Simulation summary

PBEsol on r2SCAN+rVV10 geometries predicts that a shorted capacitor of polar (Pca21) Hf0.5Zr0.5O2 (001) between Zr-ended ZrB2(0001) electrodes (8 cation planes thick, ordered alloy, AlB2-type ZrB2 strained to fit the film, abrupt single-domain model, polarization counted from cubic fluorite) (remark: the same calculation in HSE06 missed its lab check; the film became distorted at an interface) has an electron Schottky barrier height with polarization pointing away from the interface of 0.76 eV, an electron barrier height for polarization directed toward the interface of 0.41 eV, a Φ_p (P pointing away from the interface) of 3.27 eV and a depth of the valence-band maximum below the electrode Fermi level (P toward the interface) of 3.61 eV.
r2SCAN + Landauer transport gives H at the Σ11 (113)[1-10] symmetric tilt grain boundary in fcc Ir (interstitial, 8.16 solute atoms per nm²) (remark: this method missed its lab check on pure metals' clean boundaries; may not be converged) an increase in resistance-area product over the clean boundary of 0.024 fΩ m², a specific resistance of 0.309 fΩ m², a R̄ of 38.6 % and a G/A (Landauer) of 1.251 ×10¹⁵ S/m².
HSE06 (partly with r2SCAN force constants) + T-matrix and Boltzmann transport gives a substitutional Nb impurity (Nb_C) in cubic diamond (carbon) (1×10²⁰ cm⁻³ defects in the +1 charge state, Nb displaced from the lattice site on relaxation, without phonon–carrier scattering) (remark: the same calculation in r2SCAN missed its lab check on dopants that give free carriers; from a small supercell, whose images affect the defect strongly) a mode-averaged phonon scattering rate at 4 THz due solely to defect-induced mass disorder of 2.8 ns⁻¹, a mode-averaged phonon scattering rate at 6 THz due solely to defect-induced mass disorder of 31 ns⁻¹, a mode-averaged phonon scattering rate at 8 THz due solely to defect-induced mass disorder of 450 ns⁻¹, a mode-averaged phonon scattering rate at 12 THz due solely to defect-induced mass disorder of 160 ns⁻¹, a mode-averaged phonon scattering rate at 16 THz due solely to defect-induced mass disorder of 68 ns⁻¹ and a mode-averaged phonon scattering rate at 24 THz due solely to defect-induced mass disorder of 75 ns⁻¹.
r2SCAN gives CaRhSn2 (Cmcm) (r2SCAN-relaxed structure, a < c < b) an a-axis ρ₀λ figure of merit in the constant-mean-free-path approximation of 15.1 ×10⁻¹⁶ Ω m², a ρλ along the b axis at constant λ of 25.1 ×10⁻¹⁶ Ω m², a c-axis ρ₀λ figure of merit in the constant-mean-free-path approximation of 19.3 ×10⁻¹⁶ Ω m² and a ρλ product (constant mean free path, from the direction-averaged conductivity) of 19.0 ×10⁻¹⁶ Ω m².